formula; symmetry; functional; result
CdSeTeZn; I212121, #24; r2SCAN+rVV10; "electron density-of-states effective mass 0.11 m_0; 300 K effective density of conduction-band states NC 8.9e+17 cm^-3; energy separation between the two lowest conduction bands 1.81 eV; mh 0.59 m_0; mdh* 1.1 m_0; effective valence band density of states (300 K) 2.8e+19 cm^-3"
vanadium molybdenum nitride VMoN2; P63/mmc, #194; r²SCAN; mean atomic volume 9.5 Å^3/atom
BLa3O9W; P63, #173; r²SCAN; average electron effective mass 5.10 m_0
palladium bismuth telluride Pd6BiTe; P4/mmm, #123; r²SCAN; "unscreened intraband plasma energy 3.46 eV; minimum principal-axis bare plasma energy ħω_p,min 2.76 eV; energy of the lowest plasmon mode 13.44 eV; negative of the ratio of the real to the imaginary part of the permittivity at 633 nm 0.19; αs (opaque sample) 39 %; T_lum (film thickness 10 nm) 18 %"
F5H2Tl2; P-1, #2; r²SCAN; "electron occupation of the 2p subshell per fluorine atom 5.6; band center ε_2p − E_VBM of occupied F states -2.81 eV"
BF4H3S; P-1, #2; r2SCAN+rVV10; VB1–VB2 splitting 0.01 eV
cesium barium lead chloride Cs3BaPb2Cl9; P-3m1, #164; r2SCAN+rVV10; mean atomic volume 38.0 Å^3/atom
KPd2S3; R-3m; r²SCAN; "hole effective mass in the ab plane 2.3 m_0; hole effective mass along [001] 3.6 m_0"
silver zirconium fluoride AgZrF5; Immm, #71; r²SCAN; "EFG tensor eigenvalue Vzz for Ag 7.63 ×10²¹ V/m²; quadrupole asymmetry parameter for silver 0.64; EFG tensor eigenvalue Vzz for Zr 14.0 ×10²¹ V/m²; quadrupole asymmetry parameter for zirconium 0.10; magnitude of e²qQ/h at the Zr site 59.4 MHz; highest nuclear quadrupole resonance frequency of zirconium 17.8 MHz"
C6H5CuN4O2S; P21/c, #14; r2SCAN+rVV10; "EFG tensor eigenvalue Vzz for Cu -5.65 ×10²¹ V/m²; quadrupole asymmetry parameter for copper 0.47; magnitude of e²qQ/h at the Cu site 30.1 MHz; highest nuclear quadrupole resonance frequency of copper 15.6 MHz; EFG tensor eigenvalue Vzz for S 21.1 ×10²¹ V/m²; quadrupole asymmetry parameter for sulfur 0.23"
titanium niobium germanide Ti2NbGe; P4/mmm, #123; r²SCAN; mean atomic volume 16.1 Å^3/atom
C9H13ClN2O6; P21, #4; r2SCAN+rVV10; "electron occupation of the 2p subshell per nitrogen atom 2.9; band center ε_2p − E_VBM of occupied N states -7.13 eV; electron occupation of the 3p subshell per chlorine atom 5.7; band center ε_3p − E_VBM of occupied Cl states -0.51 eV"